Simulation summary

r2SCAN+rVV10 run on α-cristobalite SiO2(101) surface with 4.9 single silanol groups per nm², surface O atom (bonded to Si, and to Si of the adsorbate; level with the adsorbate-free surface's top heavy atom) beside the adsorbed product of the step O-H* + SiH2I2 → O-SiH2I* + HI, coverage 0.61 per nm² (remark: the product may have lower forms) finished: bond length d(O-Si) = 1.61 Å, substrate–adsorbate bond distance d(O–Si) = 1.61 Å
r2SCAN+rVV10 run on Si(100)-(2×1), with one OH and one H on each dimer, and every OH on the same side of the row, surface O atom (bonded to Si, and to Mo of the adsorbate; level with the adsorbate-free surface's top heavy atom) beside the adsorbed product of the step O-H* + MoO2Cl2 → O-MoO2Cl* + HCl, coverage 0.85 per nm² (remark: the product may have lower forms) finished: bond length d(O-Si) = 1.68 Å, substrate–adsorbate bond distance d(O–Mo) = 1.86 Å
PBEsol at r2SCAN's lattice run on beta-Si3N4 [P63/m], O on N's site next to Si on N's site, charge -1, C1 symmetry finished: minimum O-Si bond distance at the defect site = 1.610 Å